Task: estimate the r²SCAN + harmonic transition-state theory result for chlorine hopping between interstitial positions in dinickel silicide (space group Pnma) (along [010], the fastest diffusion direction, p(HCl) = p(H₂) = 1 bar, assuming a dilute solution and no compound formation) (remark: not checked against measurements; the small cell strains the interstitial, raising its energy; the small cell strains the saddle, raising its energy; an unconverged hop may be higher).
Answer: log10 P (permeability in atoms/m/s, T = 100 °C) -86.0, log10 P (permeability in atoms/m/s, T = 400 °C) -40.0 and log10 P (permeability in atoms/m/s, T = 800 °C) -18.7

Task: estimate the GGA-PBEsol result for a cobalt-for-tantalum substitution next to a vacant tantalum site in WC-type tantalum mononitride (in the most stable geometry along its diffusion pathway) (remark: a rival form or path lies close; a doubtful electronic state; not checked against measurements).
Answer: algebraically smallest eigenvalue of Pij, the elastic dipole tensor (positive if the crystal expands) -32.9 eV, middle principal value of the elastic dipole tensor Pij (positive = expands the crystal) -9.4 eV and maximum eigenvalue of the elastic dipole tensor Pij (positive = expansive) -6.3 eV

Q: What does r²SCAN with half a core hole give for an O atom (neighbours Ga at 1.89 Å (which has 4 O), Ga at 1.93 Å (4 O), In at 2.17 Å (5 O), In at 2.56 Å (5 O); 1.69 Å from the defect) at an O vacancy (charge +2; the missing O was bonded to 3 In and 1 Ga; nearest metals In at 2.1 Å, Ga at 2.1 Å, In at 2.4 Å, In at 2.7 Å and Ga at 3.1 Å) in amorphous In-Ga oxide (In:Ga = 2:1) (remark: such values missed their lab check; a learned potential made the glass)?
A: The O K-edge XAS onset shift vs. the same atom in the defect-free structure is 0.26 eV and the O K-edge NEXAFS centroid shift referenced to the same atom without the defect is -0.26 eV.

Q: What does r²SCAN on r²SCAN+rVV10 geometries give for a surface Al atom (bonded to 5 O, and to Cl of the adsorbate; 1.6 Å below the adsorbate-free surface's top heavy atom) beside reacted HCl (split into Cl (on Al) and H (on O)) on hydroxylated α-Al2O3(1-102), with 4.1 terminal OH and 4.1 bridging OH per nm² (coverage 0.82 per nm²) (remark: other products may be lower)?
A: The ground-state partial charge on Al from Bader analysis is 2.50 e and the Al Bader charge (core-hole state, incl. hole charge) is 2.88 e.

Q: What does r²SCAN on HSE06 geometries give for a boron-for-aluminum substitution next to interstitial nitrogen in w-aluminum nitride (charge +1, spin 1, about Cs symmetry, nucleus: Al with 4 N at 1.84 to 2.02 Å, 2.02 Å from the atom with the most spin) (remark: the ground state is unsure; the isotropic part lacks core polarization)?
A: The ²⁷Al Fermi contact coupling A_iso is 4.25 MHz and the ²⁷Al anisotropic hyperfine constant b (A∥ = a + 2b) is 2.11 MHz.

Task: estimate the collision-limit rate theory on r²SCAN-D4//ωB97X-D3(BJ) result for the gas-phase reaction Rh(hfac)(CO)₂ + CH₃OH → Rh(CH₃O)(CO)₂ + Hhfac (Hhfac: hexafluoroacetylacetone (enol), hfac: hexafluoroacetylacetonate) (remark: the same calculation in ωB97M-V missed its lab check on rates; no saddle was found, and the real rate may be far lower).
Answer: log10 rate constant (upper bound, cm3 molecule-1 s-1, 100 °C, high-P limit) -28.5, log10 rate constant (upper bound, cm3 molecule-1 s-1, 200 °C, high-P limit) -23.9, log10 rate constant (upper bound, cm3 molecule-1 s-1, 300 °C, high-P limit) -21.0 and log10 rate constant (upper bound, cm3 molecule-1 s-1, 400 °C, high-P limit) -18.9

Q: What does r²SCAN give for an aluminum-for-titanium substitution next to a vacant oxygen site in antiferrodistortive STO (charge +1, on the O site with 2 Ti at 1.96 Å and 4 Sr at 2.76 Å, atom: O with 1 Al at 1.78 Å, 1 Ti at 1.93 Å and 4 Sr at 2.75 to 2.80 Å, 1.8 Å from the defect)?
A: The ground-state q_Bader(O) is -1.47 e and the O Bader charge variation ΔQ with respect to the perfect lattice is -0.16 e.

Task: estimate the r²SCAN+rVV10 result for the reaction Sn-O-H* + LaCp3 → Sn-O-La(C5H5)2* + CpH (next cycle's ligand exchange; following O-H* + SnCl4 → O-SnCl3* + HCl and then O-SnCl3* + H2O → O-SnCl2(OH)* + HCl and then O-SnCl2(OH)* + H2O → O-SnCl(OH)2* + HCl and then O-SnCl(OH)2* + H2O → O-Sn(OH)3* + HCl; the grafted Sn is bonded to one O and one OH of the surface) on α-cristobalite SiO₂(101) with a single-silanol surface concentration of 4.9 × 10¹⁴ cm⁻² (in-plane supercell area of 1.63 nm²) (remark: this method missed its lab check on barriers; the path ends above the lowest product, and the step's own rise may be far lower; the starting surface has a lower form).
Answer: overall energy barrier including desorption (largest rise from any state to a subsequent one) 1.46 eV

Task: estimate the PBE0-D3(BJ)//ωB97X-D3(BJ) result for the gas-phase oxidative addition Rh(hfac)(CO)₂ + CH₃CH₂I → Rh(C₂H₅)(hfac)I(CO)₂, hfac = 1,1,1,5,5,5-hexafluoropentane-2,4-dionate (hfac: hexafluoroacetylacetonate) (remark: the same calculation in ωB97M-V missed its lab check on activation energies; backside and radical paths weren't searched).
Answer: 298 K activation enthalpy for the singlet channel measured from the separated-reactant asymptote 127.7 kJ/mol

Q: What does HSE give for interstitial H near the Si₂N₂O/Si(001) interface (5.6 Å into Si, measured from interface 1, 2 Si bonds (q = +1), 1 Si bonds (q = -1)) (remark: one site in one model; a metastable level; this method missed its lab check)?
A: The vertical CTL (0 → +1) referenced to the Si VBM is 0.86 eV, the Franck-Condon relaxation energy in charge state +1 after the vertical transition from 0 is 0.09 eV and the mass-weighted distortion ΔQ (+1/0) is 1.0 amu^½ Å.

Task: estimate the HSE result for Ba on Hf's site next to N on O's site in monoclinic HfO2 (space group P21/c) (charge +2, spin 1/2, on the O site with 3 Hf at a mean 2.08 Å, about C1 symmetry, nucleus: Hf with 6 O at 2.00 to 2.22 Å, 3.26 Å from the atom with the most spin) (remark: the isotropic part lacks core polarization).
Answer: isotropic hyperfine coupling constant of ¹⁷⁷Hf 6.32 MHz and dipolar ¹⁷⁷Hf hyperfine coupling constant T (A∥ = a_iso + 2T) 1.28 MHz

Q: What does one-shot HSE06 on r²SCAN+rVV10 orbitals and geometries give for a free-standing (001) film of 10 cation layers cut from rutile (P42/mnm) TiO2 (2×2 cell, with 4 × (O replaced by 2 F) on each face per 84 Å² cell) (remark: not checked against measurements; these methods wrongly put other TiO2 phases below rutile)?
A: The energy relative to the bulk rutile (P42/mnm) phase and free HF and H₂O at 0 K is -63.2 meV per cation.

Q: What does r²SCAN+rVV10 give for the reaction SbH3(g) → SbH2* + H* (dissociative adsorption) at the two atoms of the upper terrace's last dimer (bare Si and bare Si) on otherwise H-terminated Si(001)-(2×1) with rebonded SB steps (A = 4.73 nm² per surface cell)?
A: The zero-point correction to Ea from the adsorbed state is -0.03 eV, the zero-point energy correction to the transition-state energy relative to the separated reactants is -0.01 eV, the ΔZPE_ads before reaction is 0.02 eV and the difference in zero-point energy between the product and the separated reactants (product minus reactants) is 0.08 eV.

Task: estimate the r²SCAN+rVV10//rev-vdW-DF2 result for the reaction Rh(CH2CHCHCH2)(Cp)* → Rh(CH2CHCHCH)(Cp)* + H* on Rh(111) precovered with 1.9 (Cp) per nm² (in-plane cell area 1.57 nm²) (remark: the same calculation in rev-vdW-DF2 missed its lab check on clean surfaces' barriers; the slab's lower magnetic state isn't used).
Answer: transition-state level on the energy profile, with the gas-phase reactant as zero -1.52 eV

Task: estimate the transition-state theory on HSE06-D3(BJ)//r²SCAN+rVV10 with a ωB97M-V cluster correction result for the reaction N-Zr(C5H5)(NMe2)2* + NH3 + NH3 → N-Zr(C5H5)(NH2)(NMe2)* + HNMe2 + NH3 (co-reactant's ligand exchange; following N-H* + ZrCp(NMe2)3 → N-Zr(C5H5)(NMe2)2* + HNMe2; the grafted Zr is bonded to one NH of the surface) on β-Si₃N₄(0001) (NH₂: 6.0/nm², NH: 6.0/nm²) (in-plane supercell area of 1.50 nm²) (remark: r2SCAN+rVV10 missed its lab check on barriers).
Answer: log10 surface reaction rate constant (s⁻¹, from the adsorbed state, 100 °C) 1.4, log10 surface reaction rate constant (s⁻¹, from the adsorbed state, 200 °C) 3.5, log10 surface reaction rate constant (s⁻¹, from the adsorbed state, 300 °C) 4.9 and log10 surface reaction rate constant (s⁻¹, from the adsorbed state, 400 °C) 5.8

Q: What does LDA on r²SCAN+rVV10 geometries give for a free-standing (011) film of 7 cation layers cut from non-polar orthorhombic (Pbcn) ZrO2 (indexed on a 5.0 × 5.6 × 5.2 Å cell, bare) (remark: not checked against measurements; the Pbcn crystal isn't quite a minimum; it may have no barrier to the lower form; only metastable)?
A: The γ_surf (mean of both faces) is 1.68 J/m2.